{"formula": "BrNiO", "sg": "Pmmn, no. 59", "xc": "r2SCAN", "density of states within about 0.2 eV of the Fermi level [states/eV per atom]": 0.334, "spin polarisation near the Fermi level [%]": 94.79, "largest spin moment on one atom [μB]": 1.006}
{"formula": "GaIn3N3Sb", "sg": "P3m1, no. 156", "case": "+0.5% uniaxial strain along [0001]", "xc": "HSE06", "density of states within about 0.2 eV of the Fermi level [states/eV per atom]": 0.138}
{"formula": "3R-tantalum diselenide", "xc": "LDA", "density of states within about 0.2 eV of the Fermi level [states/eV per atom]": 0.796, "mean Fermi velocity [10⁵ m/s]": 2.830}
{"formula": "CuCdGe2As4", "sg": "I-4", "case": "+1.2% biaxial strain in the (001) plane", "xc": "MS1", "remark": "doubtful: the average over energy may be far from the value at the Fermi level itself, and can even change the other way", "density of states within about 0.2 eV of the Fermi level [states/eV per atom]": 0.471}
{"formula": "PdSi2Zr2", "sg": "Immm, no. 71", "case": "at 6 GPa", "xc": "LDA", "density of states within about 0.2 eV of the Fermi level [states/eV per atom]": 0.623}
{"formula": "AuPd3Zr4", "sg": "Pm, no. 6", "xc": "AM05", "density of states within about 0.2 eV of the Fermi level [states/eV per atom]": 1.024}
{"formula": "hexagonal ε-niobium mononitride", "case": "at 1.5 GPa", "xc": "TM", "density of states within about 0.2 eV of the Fermi level [states/eV per atom]": 0.528}
{"formula": "Ir7Ni2Rh", "sg": "P3m1, no. 156", "case": "+3% uniaxial strain along [0001]", "xc": "PBEsol", "remark": "doubtful: the average over energy may be far from the value at the Fermi level itself, and can even change the other way", "density of states within about 0.2 eV of the Fermi level [states/eV per atom]": 1.461}